Computed values

We ran GGA-PBEsol on the point defect Va_Ta (q = 0) (site 2 of 2) in tetragonal ordered Ta0.375Nb0.625 (space group #123) (32-atom host supercell) and found that its electronic DOS in a window of about ±0.4 eV centered on the Fermi energy is 1.340 states/eV per atom.
We ran HSE on the (11-20) face of hexagonal InCuGa2O4 (space group #187) (4.5 Å thin film) and found that its theoretical Eg^dir is 1.268 eV.
When Ru substituting for Zr in orthorhombic CaZrO3 (space group Pnma) (1 in 8) is calculated with r²SCAN, the energy of substitution is 7.91 eV.
We ran r2SCAN+D3(BJ) on the point defect Li_Sn (site 1 of 7) in tetragonal CdSn7O8 (space group #99) (1/14 substitution) and found that its electronic DOS in a window of about ±0.4 eV centered on the Fermi energy is 0.137 states/eV per atom.